{"formula": "cesium telluride", "sg": "Pnma, orthorhombic", "case": "(110) surface plane", "xc": "r2SCAN+rVV10", "E_surf [J/m²]": 0.28}
{"formula": "Pt₂Cu₃O₅", "sg": "P4₂/m, tetragonal", "xc": "r2SCAN+U", "density ρ [g/cc]": 9.42}
{"formula": "Ir₆RuV", "sg": "Pm-3m, cubic", "case": "wavelength: 633, thickness: 10", "xc": "r2SCAN meta-GGA", "average 400–700 nm optical absorption per particle volume for a small spherical nanoparticle in water [μm² per μm³]": 6.7, "average 700–1350 nm optical absorption per particle volume for a small spherical nanoparticle in water [μm² per μm³]": 2.6, "⟨ε_2^inter⟩ (λ = 800–2500 nm)": 78.5}
{"formula": "Al₃SbTe₃", "sg": "Pmm2, orthorhombic", "xc": "HSE06 hybrid DFT", "calculated E_g^dir [eV]": 1.58}
{"formula": "IrBa₃N₃", "sg": "P6₃/m, hexagonal", "case": "(10-10) surface plane", "xc": "r2SCAN meta-GGA", "E_surf [J/m²]": 0.54}
{"formula": "V₃Cu₇Li₂Te₁₂", "sg": "Cmm2, orthorhombic", "case": "(111) surface plane", "xc": "r2SCAN meta-GGA", "remark": "may be polar", "E_surf [J/m²]": 0.39}
{"formula": "NaPtGa2Al4", "sg": "P4/mmm", "xc": "r2SCAN meta-GGA", "volume per atom [Å3/atom]": 18.7}
{"formula": "Al₄Ga₂CoCa", "sg": "P4/mmm, tetragonal", "xc": "r2SCAN meta-GGA", "volume per atom [Å3/atom]": 17.5}
{"formula": "MoTi₃C₃", "sg": "Cmcm, orthorhombic", "xc": "r2SCAN, for the best-conducting or the mean polarisation", "remark": "above a zero of ε1 at 1.56 eV that is too damped to count", "energy of the lowest-lying plasmon mode for the most conducting or the mean polarization [eV]": 22.65}
{"formula": "HfScC₂", "sg": "R-3m, rhombohedral", "xc": "G₀W₀@r2SCAN", "G0W0 electron lifetime at 2 eV [fs]": 8.3, "electron λ_inel (2 eV, G₀W₀) [nm]": 7.6, "electron λ_inel (5 eV, G₀W₀) [nm]": 2.0, "G0W0 quasiparticle lifetime of holes 2 eV below the Fermi level [fs]": 2.4, "hole IMFP at 2 eV (G0W0) [nm]": 0.6}
{"formula": "Pd₃MnO₈", "sg": "R-3m, rhombohedral", "xc": "HSE06 hybrid DFT", "calculated energy gap [eV]": 3.20}
{"formula": "Zn₂HgK₂SiTe₆", "sg": "C2/c, monoclinic", "xc": "HSE06 hybrid DFT", "calculated E_g^dir [eV]": 1.79}
{"formula": "magnesium polonide", "sg": "R-3m, rhombohedral", "xc": "r2SCAN meta-GGA", "volume per atom [Å3/atom]": 28.9}
{"formula": "barium cuprate", "sg": "Cmcm, orthorhombic", "xc": "an independent-particle absorption spectrum (r2SCAN+U)", "maximum theoretical power conversion efficiency (PCE) of a solar absorber layer 100 nm thick [%]": 25.1}
{"formula": "KGeB₃", "sg": "Cmcm, orthorhombic", "xc": "r2SCAN meta-GGA", "volume per atom [Å3/atom]": 14.0}
{"formula": "Mo4RuSi3", "sg": "I4/mcm", "xc": "r2SCAN meta-GGA", "max. atomic moment [μB]": 0.68, "magnetization [T]": 0.11, "Fermi-level spin polarization magnitude [%]": 25, "ferromagnetic stabilization energy relative to the lowest competing magnetic order [meV per magnetic atom]": 5}